Within r2SCANh, orthorhombic NiPtS2 [Pmna, #53] is found to have a formation energy of -0.58 eV/atom. Within PBE0, monoclinic BaSiO2(CN2) [Cm, #8] is found to have a formation energy of -1.73 eV/atom. tetragonal CaTiN2 [I-42d, #122] was studied in DFT-HSE06, where its formation energy equals -1.42 eV/atom. Within DFT-HSE06, tetragonal CuHg2GaSe4 [I-42m, #121] is found to have a formation energy of -0.46 eV/atom. orthorhombic CaY2Te3 [Immm, #71] was studied in r2SCAN+rVV10, where its formation energy equals -1.65 eV/atom. rhombohedral MgHf5TiNbCo7Sb8 [R3m, #160] was studied in DFT-r2SCAN, where its formation energy equals -0.60 eV/atom. Within DFT-r2SCAN, hexagonal Mg2ZnN2 [P63/mmc, #194] is found to have a formation energy of -0.66 eV/atom. Within DFT-r2SCAN, Ba3InTa4O12 [Im-3m] is found to have a formation energy of -2.96 eV/atom. Within DFT-r2SCAN, trigonal Hf24N23 [P31m, #157] is found to have a formation energy of -1.85 eV/atom. Within DFT-r2SCAN, hexagonal HfZrN2 [P63/mmc, #194] is found to have a formation energy of -1.91 eV/atom. Within DFT-r2SCAN, tetragonal Al4SiS8 [I-4m2, #119] is found to have a formation energy of -1.02 eV/atom. Within r2SCAN+rVV10, rhombohedral scandium monotelluride [R-3m, #166] is found to have a formation energy of -1.35 eV/atom. Within rev-vdW-DF2, orthorhombic ScTeBr [Pmmn, #59] is found to have a formation energy of -1.46 eV/atom. monoclinic magnesium tetraphosphide [P21/c, #14] was studied in r2SCAN+rVV10, where its formation energy equals -0.40 eV/atom. V3W [Fm-3m] was studied in DFT-r2SCAN, where its formation energy equals -0.05 eV/atom. Within HSE06+D3, monoclinic RbZn2N2O2F7 [C2/m, #12] is found to have a formation energy of -1.66 eV/atom. Within r2SCAN+rVV10, tetragonal Be5Te4Se [I-4m2, #119] is found to have a formation energy of -0.53 eV/atom. orthorhombic ScTaB4 [Immm, #71] was studied in DFT-r2SCAN, where its formation energy equals -0.95 eV/atom. trigonal thallium selenite [P-3, #147] was studied in r2SCAN+rVV10, where its formation energy equals -0.90 eV/atom. monoclinic SmLuO2(O2) [Cm, #8] was studied in DFT-r2SCAN, where its formation energy equals -3.15 eV/atom. Within DFT-PBEsol, hexagonal Ho3Zr2Al4 [P63/mcm, #193] is found to have a formation energy of -0.31 eV/atom. Within DFT-r2SCAN, Ca2YCu2Si2Se [R-3m] is found to have a formation energy of -1.02 eV/atom. Within DFT-HSE06, monoclinic Cs2SnTe3 [C2/m, #12] is found to have a formation energy of -0.84 eV/atom. Within DFT (LDA), rhombohedral GaAl4B6 [R-3m, #166] is found to have a formation energy of -0.04 eV/atom. Within vdW-DF-cx, BiPdSbO6 [P312] is found to have a formation energy of -1.12 eV/atom. LaAcO2Te [I4mm] was studied in r2SCAN+rVV10, where its formation energy equals -3.33 eV/atom. tetragonal KBa11Ru4H24O3F [P4/m, #83] was studied in DFT-r2SCAN, where its formation energy equals -1.02 eV/atom. Experiment gives FeVO4 (P-1) a formation enthalpy of -277.72 kcal/mol (298 K). tetragonal iron vanadate [I41md, #109] was studied in r2SCAN+U, where its formation energy equals -1.98 eV/atom. monoclinic Si3H4 [P21, #4] (treated as non-magnetic) was studied in DFT-r2SCAN, where its formation energy equals 0.04 eV/atom. Within r2SCAN+rVV10, rhombohedral CoMoTe4 [R3m, #160] is found to have a formation energy of -0.21 eV/atom. cubic Sr3YBi3 [P213, #198] was studied in r2SCAN+rVV10, where its formation energy equals -1.13 eV/atom. Experiment gives LiBO2 (P21/c) a formation enthalpy of -1032.2 kJ/mol (298.15 K). Within DFT-r2SCAN, tetragonal lithium metaborate [P-4m2, #115] is found to have a formation energy of -2.40 eV/atom.